[transition-state theory on rev-vdW-DF2//r2SCAN+rVV10] methylated a-SiO2 (SiOCH model) with 2.8 Si-CH3 and 1.4 OH per nm², butyl(dimethylamino)dimethylsilane adsorbed, in-plane cell area 1.45 nm² (remark: not checked against measurements; one patch of a glass that a learned potential made; the slab may have a lower form): Arrhenius activation energy E_a,des for desorption of the intact molecule, T = 250 °C = 0.92 eV, 150 °C rate constant for desorption as the intact molecule, as log10(k/s⁻¹) = 8.1, 250 °C rate constant for desorption as the intact molecule, as log10(k/s⁻¹) = 10.3, 350 °C rate constant for desorption as the intact molecule, as log10(k/s⁻¹) = 11.7, 450 °C rate constant for desorption as the intact molecule, as log10(k/s⁻¹) = 12.7
[transition-state theory on optB88-vdW//r2SCAN+rVV10] amorphous Si3N4 with surface densities of 4.3 NH2 and 4.3 NH per nm², dimethylbis(methylcyclopentadienyl)hafnium adsorbed on a full inhibitor layer of acetic acid (bound by AcOH + NH2* → C2H3O2* + NH3; 4.3 per nm²), less one molecule per cell,, in-plane cell area 1.16 nm² (remark: not checked against measurements; crowded by its periodic images; one patch of a glass that a learned potential made; the slab has a lower form; with estimated vibrations): Arrhenius activation energy E_a,des for desorption of the intact molecule, T = 250 °C = 1.13 eV, 150 °C rate constant for desorption as the intact molecule, as log10(k/s⁻¹) = 4.9, 250 °C rate constant for desorption as the intact molecule, as log10(k/s⁻¹) = 7.5, 350 °C rate constant for desorption as the intact molecule, as log10(k/s⁻¹) = 9.3
[transition-state theory on optB88-vdW//r2SCAN+rVV10] clean W(110) surface, bis(cyclopentadienyl)dihydridomolybdenum adsorbed on a full inhibitor layer of acetylacetone (enol) (bound by Hacac → C5H7O2* + ½ H2; 2.7 per nm²), less one molecule per cell,, in-plane cell area 1.48 nm² (remark: not checked against measurements; with estimated vibrations): Arrhenius activation energy E_a,des for desorption of the intact molecule, T = 250 °C = 2.03 eV, 150 °C rate constant for desorption as the intact molecule, as log10(k/s⁻¹) = -6.3, 250 °C rate constant for desorption as the intact molecule, as log10(k/s⁻¹) = -1.6, 350 °C rate constant for desorption as the intact molecule, as log10(k/s⁻¹) = 1.5
[transition-state theory on rev-vdW-DF2//r2SCAN+rVV10] non-crystalline Al2O3 with 7.2 surface OH groups per square nanometer, bis(tert-butylimido)bis(dimethylamido)molybdenum adsorbed on a full inhibitor layer of (dimethylamino)trimethylsilane (bound by SiMe3(NMe2) + H* → SiC3H9* + C2H7N; 2.7 per nm²), in-plane cell area 1.11 nm² (remark: not checked against measurements; crowded by its periodic images; one patch of a glass that a learned potential made; the slab has a lower form; with estimated vibrations): Arrhenius activation energy E_a,des for desorption of the intact molecule, T = 250 °C = 0.69 eV, 150 °C rate constant for desorption as the intact molecule, as log10(k/s⁻¹) = 11.4, 250 °C rate constant for desorption as the intact molecule, as log10(k/s⁻¹) = 13.0
[transition-state theory on optB88-vdW//r2SCAN+rVV10] clean Ru(0001) surface, bis(ethylcyclopentadienyl)ruthenium adsorbed on a full inhibitor layer of 2,2,6,6-tetramethyl-3,5-heptanedione (enol) (bound by Hthd → C11H19O2* + ½ H2; 1.9 per nm²), less one molecule per cell,, in-plane cell area 1.57 nm² (remark: not checked against measurements; the inhibitors move aside, over an unknown barrier; with estimated vibrations): Arrhenius activation energy E_a,des for desorption of the intact molecule, T = 250 °C = 1.50 eV, 150 °C rate constant for desorption as the intact molecule, as log10(k/s⁻¹) = 0.5, 250 °C rate constant for desorption as the intact molecule, as log10(k/s⁻¹) = 4.0, 350 °C rate constant for desorption as the intact molecule, as log10(k/s⁻¹) = 6.3